- amorphous In2O3, O atom (bonded to 3 In; to 4 In without the defect; 3.14 Å from the defect) at an O vacancy (charge +2; the missing O was bonded to 3 In; nearest metals In at 2.1 Å, In at 2.1 Å, In at 2.3 Å, In at 3.5 Å and In at 3.6 Å): DFT (r2SCAN) (remark: such values missed their lab check; a learned potential made the glass; includes a lasting rearrangement of the glass) ¹⁷O quadrupolar coupling constant C_Q 3.41 MHz, quadrupole asymmetry parameter η 0.54